Simulation summary

DFT (r2SCAN) gives a dilute Ta solute in EuZn2Ge2 (space group P4/nmm) (remark: it replaces Zn; with a chemical potential of -0.2 eV for the replaced atom) an E_sol relative to the pure solute element of 0.39 eV. DFT (r2SCAN) predicts that Co2FeAl(100) (space group P4/mmm, tetragonal) (2 Co termination above FeAl and, on the other side, FeAl termination above 2 Co) has a surface energy averaged over both terminations of 2.77 J m⁻² and a directionally averaged mean tensile surface stress f of 2.3 N/m.